First-principles data

crystal, case, method, remark, m_spin(coated FM slab) − m_spin(uncoated FM slab) [μB per molecule]
clean Co(0001), "ordered monolayer of the amine C4H11N (R-NH2 → RNH2*, R = butyl), 3.81 molecules per nm², 1 per cell", r2SCAN+rVV10 on rev-vdW-DF2 geometries, not checked against measurements; uncertain by about 0.2 μB, -0.1